DFT results

formula; space group; case; method; remark; result; observed
MgMnF5; P-1, triclinic; -; r2SCAN+U and HSE06; -; "high-frequency dielectric constant 2.16; ionic permittivity 3.55; refractive index 1.47; optical anisotropy Δn 0.062; electronic zero-frequency reflectivity R(0) 0.036; α_e 5.79 Å³ per formula unit"; -
kesterite CZTSe; -; 300 K; r2SCAN meta-GGA; -; "heat-carrier mean free path (median) 220 nm; median v_g of heat-carrying phonons 2.3 km s⁻¹; median lifetime of heat-carrying phonons 110 ps"; -
CrNbO4 (chromium niobate); C2/m, monoclinic; -; r2SCAN+U and HSE06; -; static k value 13.1; CrNbO4 (P42/mnm): static permittivity = 22 (ceramic, at 4 GHz)
baddeleyite-type niobium oxynitride; -; -; r2SCAN meta-GGA; -; "√⟨u²⟩ per Cartesian component for Nb at 0 K 0.030 Å; √⟨u²⟩ per Cartesian component for O at 0 K 0.053 Å; √⟨u²⟩ per Cartesian component for N at 0 K 0.049 Å"; -
BiMg2ScO6; R3, rhombohedral; -; r2SCAN meta-GGA; -; "maximum longitudinal piezoelectric stress coefficient 0.48 C m⁻²; max. longitudinal piezo coefficient d 1.4 pC/N; maximum shear piezoelectric coefficient d 2.7 pC/N; magnitude of the hydrostatic piezoelectric coefficient d_h 2.9 pC/N; maximum longitudinal piezoelectric voltage coefficient g_33* 10.4 mV m/N; max. thickness-mode k² 0.7 %"; -
C12H22CaO14 (calcium gluconate); C2, monoclinic; hole carriers; r2SCAN + spin-orbit coupling; The holes are so heavy that they may hop rather than move in bands, which the calculation assumes; "Seebeck coefficient S at T = 600 K and doping concentration 1e+18 cm⁻³ 761 μV/K; Seebeck coefficient S at T = 600 K and doping concentration 1e+19 cm⁻³ 563 μV/K; Seebeck coefficient S at T = 600 K and doping concentration 1e+20 cm⁻³ 365 μV/K; Seebeck coefficient S at T = 600 K and doping concentration 1e+21 cm⁻³ 174 μV/K"; -
Ag2CdSiTe2Se2; C2, monoclinic; -; r2SCAN+rVV10 and r2SCAN; signs depend on the cell's orientation; "d34 -3.6 pC/N; d36 -6.9 pC/N"; -
Cs2NbI2Br4; I4/mmm, tetragonal; -; r2SCAN+rVV10; -; "first moment of the normalized phonon density of states 89 cm⁻¹; Debye characteristic temperature from the first moment of the phonon spectrum 170 K; largest frequency gap in the phonon band structure 21 cm⁻¹; vibrational energy at 0 K 16.5 meV atom⁻¹; c_V(298 K) 0.236 J g⁻¹ K⁻¹"; -
PdH2S4O14; P2_1/c, monoclinic; -; r2SCAN+rVV10 and HSE06; -; "vibrational frequency with the highest IR intensity 2958 cm⁻¹; IR intensity of the most intense mode 8687 km/mol; total infrared absorption intensity 21947 km/mol; max. polar LO freq. 3072 cm⁻¹"; -
FeSn2(BO3)2; C2/m; at 300 K; r2SCAN+U+rVV10; -; "κ_L along a 2.9 W m-1 K-1; κ_L,b 3.0 W m-1 K-1; κ_lat (c axis) 1.5 W m-1 K-1"; -
Ca9Sn3N2; P-3m1, trigonal; 600 K; r2SCAN meta-GGA; -; "heat-carrier mean free path (median) 19 nm; median v_g of heat-carrying phonons 2.7 km s⁻¹; median lifetime of heat-carrying phonons 6.1 ps"; -
HoAsS; Pnma, orthorhombic; -; r2SCAN meta-GGA; -; "vib. free energy (50 K) 31 meV atom⁻¹; vib. free energy (100 K) 28 meV atom⁻¹; vib. free energy (200 K) 9 meV atom⁻¹; vib. free energy (298 K) -20 meV atom⁻¹; vib. free energy (600 K) -152 meV atom⁻¹; vib. free energy (1000 K) -387 meV atom⁻¹"; -